Calculated properties

a-InGaZnO4, O atom (bonded to 1 Ga and 2 Zn; 2.74 Å from the defect) at an O vacancy holding two H (charge +2; as one H on metal and a hydroxyl; the missing O was bonded to 2 Ga and 1 Zn; nearest metals Ga at 1.8 Å, Ga at 1.9 Å, Zn at 2.5 Å, Zn at 3.9 Å and Ga at 3.9 Å)
functional: DFT-r2SCAN
remark: such values missed their lab check; a learned potential made the glass
¹⁷O quadrupolar coupling constant C_Q: 5.98 MHz
EFG asymmetry parameter η: 0.31